DFT results

Q: What does PBEsol give for the (11-20) surface of InBP2 [#160] (9.1 Å slab)?
A: The E_vac − E_VBM is 4.77 eV.